First-principles data

formula	symmetry	functional	effective mass of electrons [mₑ]
NaAlSe2	I-42d	DFT-r2SCAN	0.24
W₄SeTe₇	Pm	r2SCAN+rVV10	0.62